DFT results

* wurtzite AlN (P63mc), Sc on Al's site next to Zr on Al's site, charge -1, spin 1, about Cs symmetry, nucleus: Al with 4 N at 1.87 to 1.88 Å, 2.89 Å from the atom with the most spin, mean of 2 alike: HSE06 (remark: the isotropic part lacks core polarization) aluminum-27 A-tensor principal value closest to zero 2.27 MHz, intermediate-magnitude principal value of the ²⁷Al hyperfine tensor 2.94 MHz, aluminum-27 A-tensor principal value with the largest magnitude 4.97 MHz